the reaction CH2OH* → HCHO* + H* on Ru(0001) / RPBE//rev-vdW-DF2 (remark: not checked against measurements) / reaction energy with each species adsorbed separately: -0.40 eV
the reaction Rh(CH2CHCH2)2* → Rh(CH2CHCH2)(CH2CHCH)* + H* on Rh(111) / RPBE//rev-vdW-DF2 (remark: this method puts whole depositions too far uphill) / reaction energy with each species adsorbed separately: -0.34 eV
elementary step CH$_{2}$CHCH* + * → CHCHCH* + H* on Co(0001) / RPBE//rev-vdW-DF2 (remark: not checked against measurements) / reaction energy with each species adsorbed separately: 0.01 eV
CH$_{3}$OH(a) → CH$_{2}$OH(a) + H(a) on the Mo(110) surface with a preadsorbed fluorine density of 7.1 atoms/nm², lateral cell area: 1.12 nm² / r2SCAN+rVV10//rev-vdW-DF2 (remark: not checked against measurements; the layer rearranges into a higher form than its reference, and a lower one may exist) / reaction energy with each species adsorbed separately: -0.02 eV
MoSi$_{2}$(110) surface step CH$_{3}$C(a) → CH$_{2}$C(a) + H(a) (tetragonal phase, Mo/Si-terminated) / r2SCAN+rVV10//rev-vdW-DF2 (remark: not checked against measurements) / reaction energy with each species adsorbed separately: 0.40 eV
bare tungsten(110), reaction [C5H7O2]* + HfCpCl3 → Cl* + [C5H7O2]Hf(C5H5)Cl2* (HfCpCl3 = trichloro(cyclopentadienyl)hafnium) at a full inhibitor layer of acetylacetone (enol) (bound by Hacac → C5H7O2* + ½ H2; 2.7 per nm²), slab cell with a surface area of 1.48 nm² / r2SCAN+rVV10 (remark: not checked against measurements) / final-state energy with products adsorbed, relative to reactants at infinite separation: 0.03 eV
otherwise hydrogen-covered germanium (110) surface, reaction SiH2(g) → SiH2* (addition to dangling bonds; the Si atom bridges the two sites) at two bonded surface atoms (bare Ge and bare Ge), lateral cell area of 1.36 nm² / HSE06-D3(BJ)//r2SCAN+rVV10 with a CCSD(T) cluster correction (remark: not checked against measurements; a structure isn't fully relaxed) / reaction energy from separated reactants to product: -2.68 eV
methylated a-SiO$_{2}$ (SiOCH model) with 2.8 Si-CH$_{3}$ and 1.4 OH per nm², reaction O-H* + BuCHCH2 → O-(BuCHCH2·H)* (BuCHCH2 = 1-hexene), slab cell with a surface area of 1.45 nm² / optB88-vdW//r2SCAN+rVV10 (remark: not checked against measurements; one patch of a glass that a learned potential made; the slab may have a lower form) / final-state energy with products adsorbed, relative to reactants at infinite separation: -1.26 eV
reaction SiH2Cl2* → SiH2Cl* + Cl* on Si-terminated C54-TiSi2(111) precovered with 10.3 Cl per nm², lateral cell area: 1.36 nm² / r2SCAN+rVV10//rev-vdW-DF2 (remark: not checked against measurements; the surface itself rearranges; the layer rearranges into a lower form than its reference; an adsorbed state may be short-lived; the layer has a lower arrangement that the search missed; may include a further rebuilding of the surface) / reaction energy with each species adsorbed separately: 0.10 eV
decomposition H$_{2}$O* → OH* + H* over Si-terminated PtSi(011), indexed with b < a < c / r2SCAN+rVV10//rev-vdW-DF2 (remark: not checked against measurements) / reaction energy with each species adsorbed separately: -1.81 eV
reaction Al(N(CH3)2)2(CH3)* → Al(N(CH3)2)(CH3)* + N(CH3)2* on Al-terminated Al3Ti(110) / optB88-vdW//rev-vdW-DF2 (remark: this method puts whole depositions too far uphill) / reaction energy with each species adsorbed separately: 0.02 eV
hydroxylated TiO$_{2}$(001) (anatase), 4.7 terminal OH nm⁻², etch step *Ti + *OH + HF(g) + NH3(g) → *Ti-F + H2O(g) + NH3(g) (HF turning OH into H2O, with NH3 as the proton's relay), A = 1.28 nm² per surface cell / rev-vdW-DF2//r2SCAN+rVV10 (remark: not checked against measurements; the product is barely a minimum) / reaction energy before product desorption, relative to the separated reactants: -1.43 eV / energy to desorb both gaseous products: 1.05 eV
model native oxide of Cu: Cu$_{2}$O(100), bridging OH coverage 5.6 per nm², reaction O-H* + AlMe2(OiPr) → O-AlMe(OiPr)* + CH4 (AlMe2(OiPr) = isopropoxodimethylaluminium), slab cell with a surface area of 1.43 nm² / HSE06-D3(BJ)//r2SCAN+rVV10 (remark: not checked against measurements) / final-state energy with products adsorbed, relative to reactants at infinite separation: -2.52 eV / reaction energy from the separated reactants to the separated products: -2.23 eV / energy of the separated products relative to the separated reactants, with surface annealing: -2.53 eV / ΔE$_{des}$ (gaseous product): 0.29 eV
CO$_{2}$(a) → CO(a) + O(a) on the Ir(111) surface with a preadsorbed carbon density of 3.9 atoms/nm², lateral cell area: 1.03 nm² / r2SCAN+rVV10//rev-vdW-DF2 (remark: not checked against measurements; the search may have missed a lower arrangement of the layer) / reaction energy with each species adsorbed separately: -0.33 eV
amorphous SiBCN with 8% H (modelled as Si28B24N54C8H10), reaction B-C + HF → B-F + H-C of one molecule with one B-C bond, at one 1.64 Å bond picked for a low product, with the attacked B bonded to 1 N and 2 C, and the leaving C to 2 B and 2 Si at angles of 91°, 117° and 121° to the bond / r2SCAN on r2SCAN+rVV10 geometries (remark: the same calculation in r2SCAN+rVV10 missed its lab check on reaction energies; the glass is a bond-switching model; this glass's gap and easiest reactions may be those of defects; the molecule splits at another bond first) / ΔE$_{rxn}$ (vs. free molecule + empty glass, negative = favourable): -2.24 eV
dissociation of adsorbed SiHF into adsorbed SiH and F on the Ni/Si-terminated NiSi(111) surface / rev-vdW-DF2 (remark: not checked against measurements) / reaction energy with each species adsorbed separately: -0.88 eV
the reaction CH3I* → CH3* + I* on N-terminated ε-TaN(10-11) / rev-vdW-DF2 (remark: not checked against measurements) / reaction energy with each species adsorbed separately: -2.13 eV
chlorinated monoclinic HfO2(-111), with 9.2 Cl per nm², ligand transfer Cl* + CH3COOH → CH3COO* + HCl, which hands CH3COO to a top Hf atom (originally bonded to 4 O and 3 Cl), 1.31 nm² cell / rev-vdW-DF2//r2SCAN+rVV10 (remark: not checked against measurements; a far lower form of the product probably exists; includes the strain of a crowded layer) / reaction energy before product desorption, relative to the separated reactants: -0.19 eV
amorphous InGaZnO$_{4}$ with 6.9 OH per 100 Å² of surface, reaction O-H* + MoO2Cl2 → O-MoOCl2(OH)*, slab cell with a surface area of 1.16 nm² / HSE06-D3(BJ)//r2SCAN+rVV10 (remark: not checked against measurements; one patch of a glass that a learned potential made; the slab has a lower form) / reaction energy with the products still adsorbed and the surface annealed, referenced to the separated reactants: -1.66 eV
reaction of adsorbed MoF with adsorbed H to give adsorbed Mo and adsorbed HF on the Si-terminated (110) surface of Mo$_{3}$Si / optB88-vdW//rev-vdW-DF2 (remark: this method puts whole depositions too far uphill) / reaction energy with each species adsorbed separately: 1.50 eV
the reaction CH2CCH* → CH2* + CHC* on Si-terminated IrSi(011) (axes b < a < c) / optB88-vdW//rev-vdW-DF2 (remark: not checked against measurements) / reaction energy with each species adsorbed separately: 0.43 eV
surface reaction CH$_{3}$C(O)CHC(O)CHO(ads) + O(ads) → CH$_{3}$C(O)CHC(O)CO(ads) + OH(ads) on Cu(111) / optB88-vdW//rev-vdW-DF2 (remark: not checked against measurements) / reaction energy with each species adsorbed separately: -0.10 eV
amorphous Al2O3 with 7.2 OH per nm², reaction Mo(CO)6 → Mo(CO)5* + CO at a full inhibitor layer of (dimethylamino)dimethyl(octyl)silane (bound by SiMe2(nOct)(NMe2) + H* → SiC10H23* + C2H7N; 2.7 per nm²), less one molecule per cell,, 1.11 nm² cell / ωB97M-V//r2SCAN+rVV10 (remark: not checked against measurements; one patch of a glass that a learned potential made; the slab has a lower form) / final-state energy with products adsorbed, relative to reactants at infinite separation: 0.38 eV
H$_{2}$O* → OH* + H* on the Mo/N-terminated β-Mo$_{2}$N(001) surface / optB88-vdW//rev-vdW-DF2 (remark: not checked against measurements) / reaction energy with each species adsorbed separately: -0.64 eV